Computed values

Formula & System & Theory & Remark & log10 θeq of the intact molecule at 250 °C, neglecting reactions \\
\hline
Cl-terminated α-cristobalite SiO2(101) (4.9 Cl/nm²) & HfCl4 adsorbed, 1.63 nm² supercell, gas pressure 10 Pa & transition-state theory on r2SCAN+rVV10 & not checked against measurements & -9.9 \\